Calculated properties

PBEsol on HSE06 geometries gives the v_Y-F_O associate in cubic yttrium sesquioxide (charge -1, spin 1/2, on the Y site with 6 O at a mean 2.28 Å, about C1 symmetry, nucleus: O with 3 Y at 2.28 to 2.40 Å, with the most spin) (remark: this charge is never the stable one) a ¹⁷O Fermi contact term of -20.1 MHz, an axial component of the ¹⁷O hyperfine tensor, (A∥ − A_iso)/2 of -87.2 MHz, a ¹⁷O CQ of -10.5 MHz and a Voronoi atomic spin population ρ of 0.618 electrons.
DD-PBE0 on HSE06 geometries predicts that the v_Ge-Sb_Ge associate in Ge (germanium) (at the measured lattice, charge -2, spin 1/2, about Cs symmetry, nucleus: Ge with 4 Ge at 2.45 to 2.46 Å, 4.28 Å from the atom with the most spin, mean of 2 alike) (remark: probably depends on the cell's size) has a Voronoi atomic spin population ρ of 0.017 electrons.
r2SCAN gives an O atom (bonded to 3 In and 1 Zn; 3.46 Å from the defect) at an O vacancy (charge 0; the missing O was bonded to 4 In; nearest metals In at 1.8 Å, In at 2.0 Å, In at 2.4 Å, In at 2.7 Å and In at 3.9 Å) in a-InGaZnO (In:Ga:Zn = 10:1:1) (remark: not checked against measurements; a learned potential made the glass; with the core hole its sign may differ) an O 1s binding energy shift in the initial-state approximation, relative to the O mean in the pristine film of 0.64 eV and a ΔEB(O 1s, initial state) with respect to the same site in the defect-free cell of 0.12 eV.
r²SCAN+rVV10 gives a surface F atom (bonded to 3 Zn; 3.0 Å below the adsorbate-free surface's top heavy atom; one of 2 alike) beside reacted HCl (split into Cl (on Zn) and H (on O)) on fluorinated wurtzite-phase ZnO(10-10) carrying 11.9 F/nm² (adsorption density 0.75 nm⁻²) (remark: the surface is metastable, as it has a lower form; other products may be lower) a min. F-Zn bond distance of 2.01 Å and a longest F-Zn bond distance of 2.18 Å.
HSE06 gives a single Al atom adsorbed on free-standing puckered GeS monolayer (remark: the same atoms are lower as another defect; not checked against measurements) a binding energy of the free neutral atom to the sheet (positive if bound) of 1.65 eV.
PBEsol predicts that the band of the symmetric W-C stretch of C bonded to Mo, O and three W (mixed with the skeletal bend at C bonded to Mo, O and three W; the higher in wavenumber of 2 such; one mode per cell) at the reacting site after the step Mo(CO)6 → Mo(CO)5* + CO* on W(110) (clean) (computational cell 1.1 nm² in area) (remark: such values missed their lab check in r2SCAN+rVV10; the product may have lower forms) has a wave number (harmonic) of 577 cm^-1.
HSE06 predicts that the oxygen vacancy near the interface between nitrided SiO2 and the polar faces of 4H-SiC (Si-face 4H-SiC(0001) with nitrided SiO2, site bonded to 2 Si in the amorphous SiO2, 2.0 Å from interface 1) (remark: one site in one model; the carrier is trapped on other atoms nearby; its rebonding leaves an atom further out short of a bond; this method missed its lab check) has a Fermi-contact term A_iso for Si-29, atom of highest spin density, q = +1 of -523.1 MHz.
r²SCAN molecular dynamics predicts that the recoil ejection of F from the surface of initially bare cubic TaN(100), then modified (added F: 5.2 per nm²) (F knocked outward at 0° to the surface normal, no atom higher, 1 F-Ta bond to the substrate, 0.77 nm² supercell at 0 K) (remark: not checked against measurements; r2SCAN probably overstates the slab's magnetism) has an outward E_kin of F after escape (estimate for 8.717 eV recoil) of 2.68 eV.
r²SCAN+rVV10 predicts that the reaction 1/2 H2(g) → H(surface) on clean GaN(10-10) surface after uptake of 4.1 H atoms/nm² (periodic surface cell, 0.99 nm² in area) (remark: not checked against measurements) has a coverage-averaged reaction energy, 0 → this coverage of -1.01 eV and a mean reaction energy between 2.0 nm⁻² and this coverage of -1.07 eV.
rev-vdW-DF2//r²SCAN+rVV10 predicts that the removal of one surface atom as ZrO2(g) on initially bare ZrN(100), after replacing 2.4 N per nm² by O (0.84 nm² cell) (remark: not checked against measurements; an upper bound) has a minimum removal energy over the sites sampled, any ligands coming from the surface of 10.21 eV.
CCSD(T)//ωB97X-D3(BJ) predicts that InCp + PH3 → In(PH2) + CpH (gas phase) has a 298 K reaction enthalpy of 112.3 kJ mol⁻¹.
r²SCAN+rVV10 predicts that polar orthorhombic Hf0.5Zr0.5O2 (space group 29) with cation-site Sr at 6.25% and compensating O vacancies on 3.12% of the O sublattice (Hf15Zr15Sr2O62 SQS supercell, one configuration, matched to the polar phase's (111) plane at 0% biaxial strain, own lowest-energy orientation) has an ECN of O of 3.3 and a mean bond length at O sites of 2.134 Å.